Simulation summary

## amorphous InGaZnO4, Ga atom (bonded to 5 O; to 4 O without the defect; 3.34 Å from the defect) at an O vacancy holding one H (charge +1; as H on metal; the missing O was bonded to 1 In, 1 Ga and 2 Zn; nearest metals Ga at 1.9 Å, In at 2.3 Å, Zn at 2.6 Å, Zn at 3.1 Å and In at 3.6 Å)
HSE06 on r2SCAN geometries results
remark: such values missed their lab check; a learned potential made the glass; includes a lasting rearrangement of the glass
⁷¹Ga NMR quadrupolar coupling parameter C_Q: 8.3 MHz

## amorphous mixed oxide of indium, gallium and zinc in the atomic proportions 1:3:2, Ga atom (bonded to 4 O; 2.62 Å from the defect) at interstitial H (charge -1; as H on metal; nearest metals Ga at 1.6 Å, Zn at 2.0 Å, Ga at 2.6 Å, Ga at 2.9 Å and Ga at 3.0 Å)
r²SCAN results
remark: such values missed their lab check; a learned potential made the glass; usually not the lowest form at this charge
⁷¹Ga NMR quadrupolar coupling parameter C_Q: 11.1 MHz
EFG asymmetry parameter η: 0.34

## amorphous ternary oxide containing indium and gallium in a mole ratio of 1 to 1, Ga atom (bonded to 4 O at 1.81 to 1.88 Å), undefected host, quenched structure no. 4
LAK on r2SCAN geometries results
remark: such values missed their lab check; a learned potential made the glass
⁷¹Ga NMR quadrupolar coupling parameter C_Q: 22.6 MHz

## amorphous mixed oxide of indium, gallium and zinc in the atomic proportions 10:1:1, Ga atom (bonded to 4 O at 1.82 to 1.89 Å), undefected host, quenched structure no. 1
LAK on r2SCAN geometries results
remark: such values missed their lab check; a learned potential made the glass
⁷¹Ga NMR quadrupolar coupling parameter C_Q: -20.6 MHz

## amorphous Ga-Zn oxide (Ga:Zn = 5:1), Ga atom (with a share of the trapped electrons; neighbours O at 1.90, 1.91 and 2.09 Å; nearest metal Ga at 2.54 Å; 1.79 Å from the defect) at an O vacancy holding one H (charge -1; as H on metal; the missing O was bonded to 2 Ga and 1 Zn; nearest metals Ga at 1.2 Å, Ga at 1.8 Å, Zn at 2.5 Å, Ga at 3.3 Å and Ga at 3.3 Å)
LAK on r2SCAN geometries results
remark: such values missed their lab check; a learned potential made the glass; metals trap two of the electrons, and in HSE06 such forms are almost never as stable as charge +1
⁷¹Ga NMR quadrupolar coupling parameter C_Q: -33.0 MHz
EFG asymmetry parameter η: 0.72

## amorphous Ga2O3, Ga atom (bonded to 4 O; 3.79 Å from the defect) at an O vacancy (charge 0; the missing O was bonded to 3 Ga; nearest metals Ga at 1.4 Å, Ga at 1.5 Å, Ga at 2.3 Å, Ga at 3.2 Å and Ga at 3.6 Å)
r²SCAN results
remark: such values missed their lab check; a learned potential made the glass
⁷¹Ga NMR quadrupolar coupling parameter C_Q: 18.6 MHz
EFG asymmetry parameter η: 0.50

## amorphous mixed oxide of indium, gallium and zinc in the atomic proportions 1:3:6, Ga atom (with a share of the trapped electrons; neighbours O at 1.82, 1.88 and 1.93 Å; nearest metal Ga at 2.35 Å; 4.18 Å from the defect) at interstitial H (charge -1; as a hydroxyl; nearest metals Zn at 2.3 Å, Zn at 2.4 Å, Ga at 2.4 Å, Zn at 2.7 Å and Zn at 2.9 Å)
LAK on r2SCAN geometries results
remark: such values missed their lab check; a learned potential made the glass; metals trap two of the electrons, and in HSE06 such forms are almost never as stable as charge +1
⁷¹Ga NMR quadrupolar coupling parameter C_Q: -23.4 MHz
EFG asymmetry parameter η: 0.80

## amorphous Ga-Zn oxide (Ga:Zn = 2:1), Ga atom (bonded to 4 O; 2.91 Å from the defect) at an O vacancy holding one H (charge -1; as H on metal; the missing O was bonded to 2 Ga and 2 Zn; nearest metals Ga at 1.1 Å, Ga at 1.7 Å, Zn at 2.5 Å, Ga at 3.2 Å and Zn at 3.4 Å)
HSE06 on r2SCAN geometries results
remark: such values missed their lab check; a learned potential made the glass; metals trap two of the electrons, and in HSE06 such forms are almost never as stable as charge +1; includes a lasting rearrangement of the glass
⁷¹Ga NMR quadrupolar coupling parameter C_Q: -10.8 MHz

## amorphous ternary oxide containing indium and gallium in a mole ratio of 1 to 2, Ga atom (bonded to 4 O at 1.82 to 1.90 Å) (the higher in coupling of 2 such), undefected host, quenched structure no. 2
HSE06 on r2SCAN geometries results
remark: such values missed their lab check; a learned potential made the glass
⁷¹Ga NMR quadrupolar coupling parameter C_Q: -13.3 MHz

## amorphous In-Ga-Zn oxide (In:Ga:Zn = 1:1:2), Ga atom (bonded to 5 O; 3.22 Å from the defect) at interstitial H (charge -1; as H on metal; nearest metals Zn at 1.7 Å, Zn at 1.7 Å, Ga at 2.5 Å, Zn at 3.0 Å and Ga at 3.2 Å)
r²SCAN results
remark: such values missed their lab check; a learned potential made the glass; usually not the lowest form at this charge
⁷¹Ga NMR quadrupolar coupling parameter C_Q: -9.1 MHz
EFG asymmetry parameter η: 0.76

## amorphous In-Ga-Zn oxide (In:Ga:Zn = 3:1:2), Ga atom (bonded to 4 O at 1.81 to 1.90 Å), defect-free, quenched sample 5
LAK on r2SCAN geometries results
remark: such values missed their lab check; a learned potential made the glass
⁷¹Ga NMR quadrupolar coupling parameter C_Q: -13.0 MHz

## amorphous In-Ga-Zn oxide (In:Ga:Zn = 5:1:3), Ga atom (bonded to 4 O; 3.43 Å from the defect) at interstitial H (charge -1; as H on metal; nearest metals In at 2.0 Å, In at 2.1 Å, In at 2.3 Å, Zn at 2.8 Å and Ga at 3.4 Å)
r²SCAN results
remark: such values missed their lab check; a learned potential made the glass; usually not the lowest form at this charge; the sign means little, as η is near 1
⁷¹Ga NMR quadrupolar coupling parameter C_Q: 10.5 MHz
EFG asymmetry parameter η: 0.99

## amorphous ternary oxide containing indium and gallium in a mole ratio of 2 to 1, Ga atom (bonded to 4 O at 1.81 to 1.88 Å) (the lower in coupling of 2 such), undefected host, quenched structure no. 1
HSE06 on r2SCAN geometries results
remark: such values missed their lab check; a learned potential made the glass
⁷¹Ga NMR quadrupolar coupling parameter C_Q: 17.4 MHz

## amorphous mixed oxide of indium, gallium and zinc in the atomic proportions 1:4:1, Ga atom (bonded to 5 O; to 4 O without the defect; 3.86 Å from the defect) at interstitial H (charge +1; as a hydroxyl; nearest metals Ga at 2.3 Å, Zn at 2.5 Å, Ga at 2.5 Å, Ga at 2.5 Å and Zn at 2.8 Å)
r²SCAN results
remark: such values missed their lab check; a learned potential made the glass
⁷¹Ga NMR quadrupolar coupling parameter C_Q: 10.5 MHz
EFG asymmetry parameter η: 0.63

## amorphous ternary oxide containing indium and gallium in a mole ratio of 1 to 5, Ga atom (bonded to 4 O at 1.84 to 1.94 Å), undefected host, quenched structure no. 2
LAK on r2SCAN geometries results
remark: such values missed their lab check; a learned potential made the glass
⁷¹Ga NMR quadrupolar coupling parameter C_Q: 12.6 MHz

## amorphous mixed oxide of indium, gallium and zinc in the atomic proportions 2:1:1, Ga atom (bonded to 4 O; 3.28 Å from the defect) at interstitial H (charge -1; as a hydroxyl; nearest metals In at 2.4 Å, In at 2.6 Å, Zn at 2.6 Å, In at 2.6 Å and In at 3.3 Å)
LAK on r2SCAN geometries results
remark: such values missed their lab check; a learned potential made the glass; it may ionize in a larger cell; metals trap two of the electrons, and in HSE06 such forms are almost never as stable as charge +1
⁷¹Ga NMR quadrupolar coupling parameter C_Q: 12.2 MHz

## amorphous In-Ga-Zn oxide (In:Ga:Zn = 2:2:1), Ga atom (bonded to 4 O at 1.82 to 1.96 Å), defect-free, quenched sample 5
r2SCAN with semicore states results
remark: such values missed their lab check; a learned potential made the glass
⁷¹Ga NMR quadrupolar coupling parameter C_Q: 16.3 MHz

## amorphous In-Ga oxide (In:Ga = 3:1), Ga atom (bonded to 4 O; 3.34 Å from the defect) at interstitial H (charge -1; as H on metal; nearest metals In at 1.8 Å, In at 2.0 Å, Ga at 3.3 Å, Ga at 3.4 Å and Ga at 3.5 Å)
HSE06 on r2SCAN geometries results
remark: such values missed their lab check; a learned potential made the glass; usually not the lowest form at this charge; includes a lasting rearrangement of the glass
⁷¹Ga NMR quadrupolar coupling parameter C_Q: 14.1 MHz

## amorphous mixed oxide of indium, gallium and zinc in the atomic proportions 2:3:1, Ga atom (bonded to 5 O; 3.18 Å from the defect) at an O vacancy holding one H (charge +1; as H on metal; the missing O was bonded to 1 In and 2 Ga; nearest metals Ga at 2.0 Å, In at 2.0 Å, Ga at 2.4 Å, Ga at 3.5 Å and Zn at 3.5 Å)
LAK on r2SCAN geometries results
remark: such values missed their lab check; a learned potential made the glass
⁷¹Ga NMR quadrupolar coupling parameter C_Q: -21.2 MHz

## amorphous ternary oxide containing gallium and zinc in a mole ratio of 1 to 2, Ga atom (bonded to 4 O; 2.05 Å from the defect) at an O vacancy (charge +2; the missing O was bonded to 2 Ga and 2 Zn; nearest metals Ga at 2.1 Å, Zn at 2.4 Å, Zn at 2.8 Å, Ga at 3.0 Å and Zn at 3.4 Å)
HSE06 on r2SCAN geometries results
remark: such values missed their lab check; a learned potential made the glass; includes a lasting rearrangement of the glass
⁷¹Ga NMR quadrupolar coupling parameter C_Q: 16.3 MHz

## amorphous mixed oxide of indium, gallium and zinc in the atomic proportions 1:2:1, Ga atom (neighbours O at 1.79, 1.80, 1.85 and 1.89 Å; nearest metal Ga at 2.90 Å; 2.4 Å from the defect) at interstitial H (charge +1; as a hydroxyl; nearest metals Ga at 2.4 Å, In at 2.6 Å, In at 2.7 Å, In at 2.9 Å and In at 3.0 Å)
HSE06 on r2SCAN geometries results
remark: such values missed their lab check; a learned potential made the glass
⁷¹Ga NMR quadrupolar coupling parameter C_Q: 19.9 MHz
EFG asymmetry parameter η: 0.35

## amorphous mixed oxide of indium, gallium and zinc in the atomic proportions 3:1:1, Ga atom (bonded to 4 O; to 5 O without the defect; 3.67 Å from the defect) at interstitial H (charge +1; as a hydroxyl; nearest metals In at 2.5 Å, In at 2.8 Å, In at 2.9 Å, In at 3.1 Å and In at 3.1 Å)
LAK on r2SCAN geometries results
remark: such values missed their lab check; a learned potential made the glass
⁷¹Ga NMR quadrupolar coupling parameter C_Q: 15.7 MHz

## amorphous ternary oxide containing gallium and zinc in a mole ratio of 1 to 5, Ga atom (bonded to 4 O at 1.78 to 1.88 Å), undefected host, quenched structure no. 1
r2SCAN with semicore states results
remark: such values missed their lab check; a learned potential made the glass
⁷¹Ga NMR quadrupolar coupling parameter C_Q: -22.6 MHz